Simulation summary

Task: estimate the MS-B86bl result for MnCo5Pd2 (space group #139).
Answer: density of states within about 0.2 eV of the Fermi energy 0.487 states/eV per atom, spin polarization P close to the Fermi level -40.49 % and highest spin magnetic moment among all atomic sites 3.638 μ_B

Q: What does WC give for CoNiB2 (space group Amm2)?
A: The density of states within about 0.2 eV of the Fermi energy is 0.514 states/eV per atom and the avg. Fermi velocity v_F is 3.280 10⁵ m/s.

Task: estimate the r2SCAN meta-GGA result for TiIrAgCu (space group #216) (constrained to the TiIrPdCu lattice).
Answer: density of states within about 0.2 eV of the Fermi energy 0.591 states/eV per atom and avg. Fermi velocity v_F 4.413 10⁵ m/s

Task: estimate the DFT-LDA result for Si2CGe (space group #42) (under uniaxial strain of -0.8% in the [001] direction).
Answer: density of states within about 0.2 eV of the Fermi energy 0.059 states/eV per atom

Task: estimate the DFT (PBEsol) result for VCrC (space group #156).
Answer: density of states within about 0.2 eV of the Fermi energy 0.545 states/eV per atom, avg. Fermi velocity v_F 3.593 10⁵ m/s, Hill-averaged shear modulus G_H 156.8 GPa, Young's modulus (Voigt–Reuss–Hill average) 389.1 GPa, elastic stiffness c11 514.9 GPa and elastic stiffness c12 111.1 GPa

Task: estimate the TM result for NaCl-type LaO (+3% (001) biaxial strain, out-of-plane dimension fixed).
Answer: density of states within about 0.2 eV of the Fermi energy 0.531 states/eV per atom, avg. Fermi velocity v_F 6.794 10⁵ m/s, strain energy per atom 27.39 meV/atom and mean in-plane normal stress in the tension-positive convention 8.211 GPa

Task: estimate the r2SCAN meta-GGA result for Na2MgSnTe4 (space group #10).
Answer: density of states within about 0.2 eV of the Fermi energy 0.288 states/eV per atom

Q: What does WC give for Zr3NbGa2C2 (space group #156)?
A: The density of states within about 0.2 eV of the Fermi energy is 0.366 states/eV per atom.

Q: What does WC give for MnFe2Ga (space group #225) (remark: not the ground state)?
A: The density of states within about 0.2 eV of the Fermi energy is 0.406 states/eV per atom, the avg. Fermi velocity v_F is 1.678 10⁵ m/s, the spin polarization P close to the Fermi level is 73.90 % and the highest spin magnetic moment among all atomic sites is 2.238 μ_B.

Task: estimate the DFT-LDA result for SrCaCl2 (space group #166).
Answer: density of states within about 0.2 eV of the Fermi energy 0.319 states/eV per atom, avg. Fermi velocity v_F 2.736 10⁵ m/s, Hill-averaged shear modulus G_H 5.52 GPa, Young's modulus (Voigt–Reuss–Hill average) 15.66 GPa, elastic stiffness c11 38.13 GPa and elastic stiffness c12 22.52 GPa

Q: What does HISS give for CoNiCuSn2 (space group #156) (biaxially strained by -2% in the (11-20) plane)?
A: The density of states within about 0.2 eV of the Fermi energy is 0.338 states/eV per atom, the strain energy per atom is 9.934 meV/atom and the mean in-plane normal stress in the tension-positive convention is -5.476 GPa.

Q: What does r2SCAN meta-GGA give for Ga4NAs3 (space group Amm2)?
A: The density of states within about 0.2 eV of the Fermi energy is 0.093 states/eV per atom.

Task: estimate the optB86b-vdW result for Ba2NiGe (space group #160).
Answer: density of states within about 0.2 eV of the Fermi energy 0.843 states/eV per atom and avg. Fermi velocity v_F 2.632 10⁵ m/s

Q: What does HISS give for CdZn2Ga (space group P4/mmm)?
A: The density of states within about 0.2 eV of the Fermi energy is 0.210 states/eV per atom, the elastic stiffness c11 is 56.17 GPa, the elastic stiffness c12 is 60.10 GPa, the elastic stiffness c13 is 38.06 GPa, the elastic stiffness c33 is 199.2 GPa and the elastic stiffness c44 is 41.13 GPa.

Task: estimate the DFT-LDA result for Mn3FeAl4 (space group #123) (biaxially strained by -1.5% in the (110) plane).
Answer: density of states within about 0.2 eV of the Fermi energy 0.868 states/eV per atom, spin polarization P close to the Fermi level -59.75 % and highest spin magnetic moment among all atomic sites 1.879 μ_B

Task: estimate the r2SCAN meta-GGA result for Y2GaSi2 (space group #71).
Answer: density of states within about 0.2 eV of the Fermi energy 0.453 states/eV per atom, Drude plasma energy ħω_p averaged over directions 4.383 eV and orientation-averaged ρλ product 16.14 10⁻¹⁶ Ω m²

Task: estimate the DFT (PBEsol) result for RuNiCu (space group #156).
Answer: density of states within about 0.2 eV of the Fermi energy 1.103 states/eV per atom, avg. Fermi velocity v_F 3.200 10⁵ m/s, Hill-averaged shear modulus G_H 97.94 GPa, Young's modulus (Voigt–Reuss–Hill average) 258.0 GPa, elastic stiffness c11 404.1 GPa and elastic stiffness c12 188.0 GPa

Q: What does r2SCAN-L give for In4N2PAs (space group P3m1)?
A: The density of states within about 0.2 eV of the Fermi energy is 0.099 states/eV per atom.

Task: estimate the r2SCAN+SOC result for Mn2FeCo (space group #25) (at 4 gigapascals).
Answer: density of states within about 0.2 eV of the Fermi energy 1.069 states/eV per atom

Q: What does mBEEF give for HfNbCu (space group #129)?
A: The density of states within about 0.2 eV of the Fermi energy is 0.789 states/eV per atom.

Task: estimate the PBEsol+SOC result for In5N4As (space group #119).
Answer: density of states within about 0.2 eV of the Fermi energy 0.146 states/eV per atom

Q: What does HISS+SOC give for SrPtPdZn (space group R3m)?
A: The density of states within about 0.2 eV of the Fermi energy is 0.245 states/eV per atom and the avg. Fermi velocity v_F is 8.747 10⁵ m/s.

Task: estimate the BEEF-vdW result for La2ZrScGe2 (space group #71).
Answer: density of states within about 0.2 eV of the Fermi energy 1.434 states/eV per atom

Q: What does SOGGA11 give for Co2Ni4In2BC (space group I4/mmm)?
A: The density of states within about 0.2 eV of the Fermi energy is 0.731 states/eV per atom, the spin polarization P close to the Fermi level is -3.61 % and the highest spin magnetic moment among all atomic sites is 0.538 μ_B.